Calculated properties

Formula & System & Functional & Remark & Result \\
\hline
bare (0001) surface of α-Al$_2$O$_3$ & surface Al atom (bonded to 3 O; level with the surface's top heavy atom; one of 7 alike) & r²SCAN ΔSCF on r²SCAN+rVV10 geometries & - & E$_B$(Al 2p3/2) − E$_B$(substrate Al 2p3/2) 0.35 eV; initial-state term of ΔE$_B$(Al 2p3/2) relative to the substrate line -0.15 eV; final-state term of ΔE$_B$(Al 2p3/2) relative to the substrate peak 0.50 eV \\
OH-terminated α-cristobalite SiO$_2$(101) bearing 4.9 single Si–OH groups per square nanometer & Al atom (in C4H9AlO; bonded to O and C, and to 2 O of the surface) of the adsorbed product of the step O-AlMe(OiPr)* + H → O-AlMe(OCMe2)* + H2 (earlier: AlMe2(OiPr) monomer binds at O-H and loses Me as CH4), coverage 0.61 per nm² & HSE06 ΔSCF on r²SCAN+rVV10 geometries & not checked against measurements; the product may have lower forms & Al 2p3/2 binding energy shift vs. gaseous dimethylaluminum isopropoxide (reference Al bonded to O and 2 C) 0.08 eV \\
bare RuAl(110) & surface Al atom (bonded to 6 Ru and 4 Al, and to Cl of the adsorbate; level with the adsorbate-free surface's top heavy atom) beside adsorbed atomic Cl, coverage 1.00 per nm² & r²SCAN ΔSCF on r²SCAN+rVV10 geometries & its lab check passed, but had no case like this & E$_B$(Al 2p3/2) − E$_B$(substrate Al 2p3/2) 0.67 eV; initial-state term of ΔE$_B$(Al 2p3/2) relative to the substrate line 0.81 eV; final-state term of ΔE$_B$(Al 2p3/2) relative to the substrate peak -0.14 eV \\
clean AlN(10-10) slab & surface Al atom (bonded to 3 N, and to F of the adsorbate; 0.2 Å above the adsorbate-free surface's top heavy atom) beside reacted NF3 (split into N (on N) and 3 × F (on Al)), coverage 1.08 per nm² & HSE06 ΔSCF on r²SCAN+rVV10 geometries & its lab check passed, but had no case like this; other products may be lower & E$_B$(Al 2p3/2) − E$_B$(substrate Al 2p3/2) -0.20 eV \\
hydroxylated monoclinic HfO$_2$ (-111) facet with 2.3 terminal OH and 2.3 μ-OH groups per nm² & Al atom (bonded to O and 2 C, and to 2 O of the surface) of intact adsorbed AlMe2(OiPr), coverage 0.76 per nm² & r²SCAN ΔSCF on r²SCAN+rVV10 geometries & not checked against measurements & Al 2p3/2 binding energy shift vs. gaseous dimethylaluminum isopropoxide (reference Al bonded to O and 2 C) -1.14 eV; initial-state part of the Al 2p3/2 shift (relative to Al bonded to O and 2 C in gaseous AlMe2(OiPr)) 0.25 eV; final-state (screening) part of the Al 2p3/2 shift (relative to Al bonded to O and 2 C in gaseous AlMe2(OiPr)) -1.39 eV \\
O-precovered Ru(0001) (0.25 ML, hcp sites, 2×2) & Al atom (bonded to 3 C, and to O of the surface) of intact adsorbed AlEt3, coverage 0.99 per nm² & RPBE ΔSCF on r²SCAN+rVV10 geometries & not checked against measurements & core-level Al 2p3/2 binding-energy shift (relative to Al bonded to 3 C in gaseous AlEt3, after adding the adsorbate-free surface's work function) -1.95 eV \\
clean NiAl(110) slab & surface Al atom (bonded to 6 Ni and 4 Al, and to N of the adsorbate; level with the adsorbate-free surface's top heavy atom; one of 2 alike) beside adsorbed atomic N, coverage 1.08 per nm² & PBEsol ΔSCF on r²SCAN+rVV10 geometries & its lab check passed, but had no case like this; a bond of the surface opens & E$_B$(Al 2p3/2) − E$_B$(substrate Al 2p3/2) 0.48 eV \\
(0001)-oriented β-Si$_3$N$_4$ with surface concentrations of 6.0 × 10¹⁴ NH$_2$/cm² and 6.0 × 10¹⁴ NH/cm² & Al atom (in C4H10Al; bonded to 2 C, and to 3 N of the surface) of the adsorbed product of the step N-H* + AlEt3 → N-AlEt2* + C2H6, coverage 0.67 per nm² & HSE06 ΔSCF on r²SCAN+rVV10 geometries & not checked against measurements; the product may have lower forms & Al 2p3/2 core-level shift (CLS) referenced to Al with 3 bonded C neighbors in the isolated AlEt3 molecule -2.42 eV \\
gaseous tris(diethylamido)aluminium (Al(NEt2)3) & Al atom (bonded to 3 N), isolated molecule & PBEsol ΔSCF on r²SCAN+rVV10 geometries & its lab check passed, but lacked some of these elements & Al 2p3/2 chemical shift referenced to the aluminum atom bonded to 3 Cl in the free AlCl$_3$ molecule -4.03 eV \\
gaseous dichloro(methyl)aluminium (AlMeCl2) & Al atom (bonded to C and 2 Cl), isolated molecule & r²SCAN ΔSCF on r²SCAN+rVV10 geometries & its lab check passed, but lacked some of these elements & Al 2p3/2 chemical shift referenced to the aluminum atom bonded to 3 Cl in the free AlCl$_3$ molecule -1.10 eV; Al 2p3/2 initial-state shift vs. Al bound to 3 Cl in AlCl$_3$(g) -1.15 eV; final-state contribution to the Al 2p3/2 core-level shift relative to Al bonded to 3 Cl in gas-phase AlCl$_3$ 0.05 eV \\
gaseous tris(dimethylamido)aluminium dimer ([Al(NMe2)3]2) & Al atom (bonded to 4 N; one of 2 alike), isolated molecule & PBEsol ΔSCF on r²SCAN+rVV10 geometries & its lab check passed, but lacked some of these elements & Al 2p3/2 chemical shift referenced to the aluminum atom bonded to 3 Cl in the free AlCl$_3$ molecule -4.19 eV \\
clean NiSi(010) slab (Miller indices referred to the Pnma cell with b shortest) & Al atom (bonded to 3 H and N, and to 2 Ni and Si of the surface) of intact adsorbed AlH3(NMe3), coverage 0.89 per nm² & RPBE ΔSCF on r²SCAN+rVV10 geometries & not checked against measurements; the thin slab distorts; the surface is metastable, as it has a lower form; at best metastable, as a reacted form is lower & core-level Al 2p3/2 binding-energy shift (relative to Al bonded to 3 H and N in gaseous AlH3(NMe3), after adding the adsorbate-free surface's work function) -0.07 eV \\